{"compound": "cesium hexachlorogermanate (Cs₂GeCl₆)", "space_group": "Fm3̄m", "system": "hole carriers", "method": "HSE06 + spin-orbit coupling", "Seebeck coefficient (1e+18 cm⁻³ doping, 900 K) [uV/K]": 836, "Seebeck coefficient (1e+19 cm⁻³ doping, 900 K) [uV/K]": 638, "Seebeck coefficient (1e+20 cm⁻³ doping, 900 K) [uV/K]": 439, "Seebeck coefficient (1e+21 cm⁻³ doping, 900 K) [uV/K]": 241}
{"compound": "β-strontium orthosilicate", "space_group": "P2₁/c", "system": "electrons in the conduction band", "method": "r²SCAN + spin-orbit coupling", "Seebeck coefficient (1e+18 cm⁻³ doping, 900 K) [uV/K]": -533, "Seebeck coefficient (1e+19 cm⁻³ doping, 900 K) [uV/K]": -336, "Seebeck coefficient (1e+20 cm⁻³ doping, 900 K) [uV/K]": -155}
{"compound": "intermetallic BaTl₂", "space_group": "P6₃/mmc", "system": "hole carriers", "method": "HSE06 + spin-orbit coupling", "Seebeck coefficient (1e+18 cm⁻³ doping, 900 K) [uV/K]": -37, "Seebeck coefficient (1e+19 cm⁻³ doping, 900 K) [uV/K]": -36, "Seebeck coefficient (1e+20 cm⁻³ doping, 900 K) [uV/K]": -24, "Seebeck coefficient (1e+21 cm⁻³ doping, 900 K) [uV/K]": 25}
{"compound": "SbO₅As", "space_group": "C2/c", "system": "hole carriers", "method": "r²SCAN + spin-orbit coupling", "Seebeck coefficient (1e+18 cm⁻³ doping, 900 K) [uV/K]": 834, "Seebeck coefficient (1e+19 cm⁻³ doping, 900 K) [uV/K]": 635, "Seebeck coefficient (1e+20 cm⁻³ doping, 900 K) [uV/K]": 437, "Seebeck coefficient (1e+21 cm⁻³ doping, 900 K) [uV/K]": 238}
{"compound": "Ag₃Y₃TeS₈", "space_group": "R3̄m", "system": "electrons in the conduction band", "method": "r²SCAN + spin-orbit coupling", "Seebeck coefficient (1e+18 cm⁻³ doping, 900 K) [uV/K]": -656, "Seebeck coefficient (1e+19 cm⁻³ doping, 900 K) [uV/K]": -458, "Seebeck coefficient (1e+20 cm⁻³ doping, 900 K) [uV/K]": -261, "Seebeck coefficient (1e+21 cm⁻³ doping, 900 K) [uV/K]": -74}
{"compound": "copper indium gallium telluride (Cu₂InGaTe₄)", "space_group": "I4̄", "system": "electrons in the conduction band", "method": "r²SCAN + spin-orbit coupling", "remark": "The undoped crystal's own electrons and holes change the coefficient by 10 μV/K or more up to 10¹⁸ per cm³ at 900 K, and the second set's often at heavier doping and lower temperature too. Those values hang on the gap, and on giving electrons and holes the same relaxation time. r2SCAN usually makes a gap too narrow. HSE06 gives these bands a gap of 1.00 eV", "Seebeck coefficient (1e+18 cm⁻³ doping, 900 K) [uV/K]": -272, "Seebeck coefficient (1e+19 cm⁻³ doping, 900 K) [uV/K]": -313, "Seebeck coefficient (1e+20 cm⁻³ doping, 900 K) [uV/K]": -204, "Seebeck coefficient (1e+21 cm⁻³ doping, 900 K) [uV/K]": -100}
{"compound": "CdCuAgSiTe₄", "space_group": "I4̄", "system": "electrons in the conduction band", "method": "r²SCAN + spin-orbit coupling", "remark": "The undoped crystal's own electrons and holes change the coefficient by 10 μV/K or more up to 10¹⁸ per cm³ at 900 K, and the second set's often at heavier doping and lower temperature too. Those values hang on the gap, and on giving electrons and holes the same relaxation time. r2SCAN usually makes a gap too narrow. HSE06 gives these bands a gap of 0.96 eV", "Seebeck coefficient (1e+18 cm⁻³ doping, 900 K) [uV/K]": -271, "Seebeck coefficient (1e+19 cm⁻³ doping, 900 K) [uV/K]": -308, "Seebeck coefficient (1e+20 cm⁻³ doping, 900 K) [uV/K]": -162}
{"compound": "alpha-SrCN2", "space_group": "Pnma", "system": "holes", "method": "HSE06 + spin-orbit coupling", "Seebeck coefficient (1e+18 cm⁻³ doping, 900 K) [uV/K]": 803, "Seebeck coefficient (1e+19 cm⁻³ doping, 900 K) [uV/K]": 605, "Seebeck coefficient (1e+20 cm⁻³ doping, 900 K) [uV/K]": 408, "Seebeck coefficient (1e+21 cm⁻³ doping, 900 K) [uV/K]": 225}
{"compound": "SnZn₂GeP₄", "space_group": "I4̄", "system": "hole carriers", "method": "HSE06 + spin-orbit coupling", "Seebeck coefficient (1e+18 cm⁻³ doping, 900 K) [uV/K]": 678, "Seebeck coefficient (1e+19 cm⁻³ doping, 900 K) [uV/K]": 480, "Seebeck coefficient (1e+20 cm⁻³ doping, 900 K) [uV/K]": 286, "Seebeck coefficient (1e+21 cm⁻³ doping, 900 K) [uV/K]": 115}
{"compound": "sodium peroxydisulfate (Na₂S₂O₈)", "space_group": "P1̄", "system": "electrons in the conduction band", "method": "r²SCAN + spin-orbit coupling", "remark": "The electrons are so heavy that they may hop rather than move in bands, which the calculation assumes", "Seebeck coefficient (1e+18 cm⁻³ doping, 900 K) [uV/K]": -807, "Seebeck coefficient (1e+19 cm⁻³ doping, 900 K) [uV/K]": -609, "Seebeck coefficient (1e+20 cm⁻³ doping, 900 K) [uV/K]": -410, "Seebeck coefficient (1e+21 cm⁻³ doping, 900 K) [uV/K]": -206}
{"compound": "vanadium molybdenum oxide (V₂MoO₈)", "space_group": "Cmm2", "system": "electrons in the conduction band", "method": "HSE06 + spin-orbit coupling", "Seebeck coefficient (1e+18 cm⁻³ doping, 900 K) [uV/K]": -717, "Seebeck coefficient (1e+19 cm⁻³ doping, 900 K) [uV/K]": -519, "Seebeck coefficient (1e+20 cm⁻³ doping, 900 K) [uV/K]": -323, "Seebeck coefficient (1e+21 cm⁻³ doping, 900 K) [uV/K]": -139}
{"compound": "silver gold aluminum fluoride (Ag₂AuAlF₆)", "space_group": "C2/m", "system": "hole carriers", "method": "HSE06 + spin-orbit coupling", "Seebeck coefficient (1e+18 cm⁻³ doping, 900 K) [uV/K]": 838, "Seebeck coefficient (1e+19 cm⁻³ doping, 900 K) [uV/K]": 640, "Seebeck coefficient (1e+20 cm⁻³ doping, 900 K) [uV/K]": 441, "Seebeck coefficient (1e+21 cm⁻³ doping, 900 K) [uV/K]": 240}
{"compound": "Mg2HgS3", "space_group": "Fdd2", "system": "holes", "method": "HSE06 + spin-orbit coupling", "Seebeck coefficient (1e+18 cm⁻³ doping, 900 K) [uV/K]": 753, "Seebeck coefficient (1e+19 cm⁻³ doping, 900 K) [uV/K]": 554, "Seebeck coefficient (1e+20 cm⁻³ doping, 900 K) [uV/K]": 357, "Seebeck coefficient (1e+21 cm⁻³ doping, 900 K) [uV/K]": 166}
{"compound": "strontium thiocyanate (Sr(SCN)₂)", "space_group": "C2/c", "system": "hole carriers", "method": "HSE06 + spin-orbit coupling", "Seebeck coefficient (1e+18 cm⁻³ doping, 900 K) [uV/K]": 783, "Seebeck coefficient (1e+19 cm⁻³ doping, 900 K) [uV/K]": 585, "Seebeck coefficient (1e+20 cm⁻³ doping, 900 K) [uV/K]": 387, "Seebeck coefficient (1e+21 cm⁻³ doping, 900 K) [uV/K]": 193}
{"compound": "intermetallic Sr₂MgBi₂", "space_group": "Cmc2₁", "system": "electrons in the conduction band", "method": "HSE06 + spin-orbit coupling", "Seebeck coefficient (1e+18 cm⁻³ doping, 900 K) [uV/K]": -272, "Seebeck coefficient (1e+19 cm⁻³ doping, 900 K) [uV/K]": -285, "Seebeck coefficient (1e+20 cm⁻³ doping, 900 K) [uV/K]": -140}
{"compound": "cubic cesium tin bromide", "space_group": "Pm3̄m", "system": "electrons in the conduction band", "method": "HSE06 + spin-orbit coupling", "Seebeck coefficient (1e+18 cm⁻³ doping, 900 K) [uV/K]": -147, "Seebeck coefficient (1e+19 cm⁻³ doping, 900 K) [uV/K]": -265, "Seebeck coefficient (1e+20 cm⁻³ doping, 900 K) [uV/K]": -151}